Formula; Symmetry; Case; expt.; Method; Result
TaNbCN; P31m; -; -; PBEsol; mean density of states in a window of roughly ±0.4 eV centred on EF 0.505 states/eV per atom
Zr2SbN2; I4/mmm; under 2 GPa pressure; -; LAK; volume per atom 18.1 Å^3/atom
ScTaO4; Cmmm; -; -; WC; volume per atom 11.8 Å^3/atom
AlBN2; R3m; biaxial ε∥ = +1%, (0001) plane; -; GW (G₀W₀@PBE); computed band gap 4.66 eV
CuSe; Fm-3m; -; CuSe (P63/mmc): formation enthalpy = -39.5 kJ/mol (298 K); vdW-DF-cx; heat of formation -0.01 eV per atom
HfZrSe4; I-4m2; +2.25% biaxial strain in the (001) plane; -; PBEsol; volume per atom 26.1 Å^3/atom
Sm2Co6NiSi4; R-3m; -; -; PBE; volume per atom 16.1 Å^3/atom
TiCo2Be; Fm-3m; -; -; PET-OMat-S (machine-learned potential); "longitudinal sound velocity vl (polycrystalline) 6.932 km/s; polycrystalline shear wave velocity 3.906 km/s; Debye temperature from elastic wave velocities 583.9 K"
GeSi2N4; Pm; -1.6% biaxial strain in the (100) plane; -; PBE; "a-axis lattice constant 7.853 angstrom; b-axis lattice constant 2.948 angstrom; lattice constant c 7.716 angstrom; mass per unit volume 3.927 g/cc; mean nearest-neighbour distance 1.754 angstrom; shortest Ge–X distance (X in the first shell) 1.820 angstrom"
GeBiInTe4; I-4m2; under 4 GPa pressure; -; PBE; "a-axis lattice constant 6.012 angstrom; lattice constant c 11.69 angstrom; mass per unit volume 7.132 g/cc; mean nearest-neighbour distance 2.897 angstrom; shortest In–X distance (X in the first shell) 2.950 angstrom; maximum first-shell bond length around indium 3.008 angstrom"
SnSSe; -; two-dimensional structure; -; PBEsol; electron affinity (EA) 5.22 eV
Li3Ti8O16; P-4m2; +1.5% uniaxial strain along [001]; -; PBEsol; "a-axis lattice constant 5.880 angstrom; lattice constant c 8.478 angstrom; mass per unit volume 3.737 g/cc; mean nearest-neighbour distance 1.968 angstrom; shortest Ti–X distance (X in the first shell) 1.943 angstrom; maximum first-shell bond length around titanium 2.022 angstrom"
MoSSe; -; sheet, -2% biaxial strain in its plane; -; PET-OMAD-S (machine-learned potential); lowest ω_opt(Γ) (< 0 if imaginary) 203.8 cm-1
La8N4S3Se3; Pm; biaxial ε∥ = -1.5%, (001) plane; -; CHGNet 0.3.0 (machine-learned potential); "ΔE vs. the undeformed cell 2.463 meV atom⁻¹; mean in-plane normal stress in the tension-positive convention -1.014 GPa"
lithium vanadium disulfide; C2/m; -; -; PET-OMat-S (machine-learned potential); heat of formation -1.07 eV per atom
NbTiO4; I-4m2; -; -; PBE; "mean density of states in a window of roughly ±0.2 eV centred on EF 0.585 states/eV per atom; degree of spin polarisation around EF 71.75 %; highest spin magnetic moment among all atomic sites 0.404 μ_B"